DFT results

| Crystal | Space group | System | Theory | Remark | Result |
|---|---|---|---|---|---|
| rhombohedral CuHg$_3$Co$_4$S$_8$ | #166 | - | r2SCAN | - | density of states within about 0.4 eV of the Fermi energy 0.437 states/eV per atom |
| tetragonal La$_2$Pd$_2$Pb | #127 | Sn substituting for Pb, 1 out of 6 | r2SCAN+SOC | doubtful: it includes the strain energy of another functional's geometry | ΔE$_{sub}$ -0.20 eV |
| trigonal AuAgCuIn | #156 | - | SOGGA | doubtful: it includes the strain energy of another functional's geometry | enthalpy of formation 0.08 eV atom⁻¹ |
| Ca2Al2O5 | Ima2 | Co substituting for Ca, 1 in 8 | r2SCAN | - | net spin magnetic moment per cell 3 Bohr magnetons; largest local spin magnetic moment μ$_{spin}$ 2.633 Bohr magnetons |
| tetragonal AgCd$_2$AlSe$_4$ | #121 | - | r2SCAN+rVV10 | - | calculated largest energy gap near the Fermi level 1.294 eV; calculated E$_{gap}$ (HOMO-LUMO) 1.294 eV |
| monoclinic SrAl$_4$O$_7$ | #15 | P substituting for O (site 4 of 4), 1 out of 14 | r2SCAN | - | calculated E$_{gap}$ (HOMO-LUMO) 1.186 eV |
| triclinic W$_2$NCl$_8$ | #2 | F substituting for Cl (site 4 of 4), 1 out of 24 | LDA | - | density of states within about 0.4 eV of the Fermi energy 0.587 states/eV per atom |
| orthorhombic HfZr$_2$TiS$_8$ | #21 | - | r2SCAN | - | enthalpy of formation -1.61 eV atom⁻¹ |
| modified-fluorite RuO$_2$ | - | - | r2SCAN+rVV10 | - | density of states within about 0.4 eV of the Fermi energy 0.513 states/eV per atom |
| orthorhombic Ag$_7$Zn$_2$Ga$_2$ | #44 | (010) slab, 5.9 Å thick layer | BLYP | doubtful: it includes the strain energy of another functional's geometry | E$_{surf}$ 0.38 J/m² |
| Sc8As3Te3Se | R-3m | neutral Te vacancy, 30-atom cell, from the pure elements | r2SCAN+SOC | doubtful: it includes the strain energy of another functional's geometry | formation enthalpy 3.63 eV |
| rhombohedral Ba$_3$Mg$_2$Al$_7$ | #166 | - | r2SCAN | - | unit-cell edge length a 6.016 Å; c-axis length 28.47 Å |
| tetragonal Pd$_2$CuAl | #139 | Fe substituting for Pd, 25% Fe substitution | HISS | - | density of states within about 0.4 eV of the Fermi energy 0.240 states/eV per atom; near-E$_F$ spin polarization 7.15 %; net spin magnetic moment per cell 2.922 Bohr magnetons; largest local spin magnetic moment μ$_{spin}$ 3.085 Bohr magnetons |
| hexagonal AgI | #186 | neutral vacancy on the I sublattice (site 2 of 2), periodic cell with 32 atoms | SCAN+rVV10 | doubtful: the moment doesn't fit the electron count, so bands are partly filled on this k-mesh | net spin magnetic moment per cell 0.778 Bohr magnetons; largest local spin magnetic moment μ$_{spin}$ 0.071 Bohr magnetons |
| Y4HfN5 | I4/m | (110) surface, 21.3 Å film | optPBE-vdW | - | density of states within about 0.2 eV of the Fermi energy 0.210 states/eV per atom |
| monoclinic MnCrF$_5$ | #15 | Cd substituting for Cr, 25% Cd substitution | r2SCAN+rVV10 | - | net spin magnetic moment per cell 28 Bohr magnetons; largest local spin magnetic moment μ$_{spin}$ 4.183 Bohr magnetons |
| hexagonal Pm$_2$O$_3$ | - | neutral vacancy on the O sublattice (6-fold site), periodic cell with 30 atoms | DD-RSH-CAM | 4f levels left out | calculated largest energy gap near the Fermi level 3.602 eV; calculated E$_{gap}$ (HOMO-LUMO) 2.205 eV |
| tetragonal Y$_2$HfN$_3$ | #139 | Ta substituting for Y, 1 out of 10 | r2SCAN-L | - | density of states within about 0.4 eV of the Fermi energy 0.209 states/eV per atom |
| tetragonal Sr$_2$Ag | #140 | - | WC | - | calculated bandgap 0.00 eV |
| orthorhombic CaMg$_5$Ga$_2$ | #71 | - | r2SCAN | - | density of states within about 0.4 eV of the Fermi energy 0.350 states/eV per atom |
| triclinic Pt$_4$Pd$_5$In$_4$ | #2 | neutral vacancy on the Pt sublattice (site 1 of 2), periodic cell with 26 atoms | PBEsol | - | density of states within about 0.4 eV of the Fermi energy 0.444 states/eV per atom |
| trigonal Be$_2$HgZnTe$_4$ | #156 | (11$\bar{2}$0) slab, 10.4 Å thick layer | r2SCAN | - | E$_{surf}$ 0.14 J/m² |
| PbFCl-type YSF | - | (100) slab, 14.9 Å thick layer | PET-OMAD-S (machine-learned potential) | - | E$_{surf}$ 0.86 J/m² |
| triclinic AgCu$_3$In | #2 | neutral vacancy on the In sublattice, 30-atom supercell, referenced to the pure elements | MACE-MPA-0 (machine-learned potential) | - | formation enthalpy 1.07 eV |